## In₂Te₃, two-dimensional crystal, +2% biaxial strain in its plane
PBE+D2 results
work function φ: 5.42 eV

## CsCl-type MgPd (Pm-3m), +2% uniaxial strain along [001]
EAM (force field) results
remark: without LO-TO splitting
highest phonon wavenumber at q = 0 (without LO–TO splitting): 286 cm-1

## LiOH (#129)
rev-vdW-DF2 results
conduction-band effective mass: 0.67 m_e

## GaAl3O6 (R3), +1% uniaxial strain along [11-20]
PBEsol results
remark: doubtful
hole effective mass (harmonic mean over directions): 1.701 m_e

## ordered In₀.₂₅Ga₀.₇₅P (#160), -1.2% uniaxial strain along [1-100]
PBE results
cell length a: 3.939 Å
c: 39.11 Å
density: 4.214 g/cm³
average nearest-neighbour interatomic distance: 2.398 Å
distance from phosphorus to the closest atom in its first coordination shell: 2.371 Å
maximum distance from P to its first-shell neighbors: 2.568 Å

## WMo2ReS8 (P3m1)
revTPSS results
DOS within ~0.4 eV of EF: 0.246 states/eV per atom
spin polarization near EF: 15.36 %
max. atomic spin moment ms: 0.350 μB

## Hf2SSe2Te (P3m1), P3m1 order with 30% unlike pairs
PET-OMAD-S (machine-learned potential) results
remark: doubtful: it includes the strain energy of another functional's geometry
enthalpy of formation: -1.26 eV atom⁻¹

## Pd2TeSe (P-6m2), at 2 GPa
PBEsol results
volume change: -2.537 %